Simulation summary

Task: estimate the vdW-DF2 result for a neutral Sb-site vacancy in Co2 Hf5 Sb1 (Fmmm, #69) (32-atom cell).
Answer: density of states within about 0.4 eV of the Fermi level 1.120 states/eV per atom

Task: estimate the WC result for neutral interstitial Pt in Al4 Ga1 Pt1 (Fddd, #70) (24-atom cell).
Answer: density of states within about 0.4 eV of the Fermi level 0.217 states/eV per atom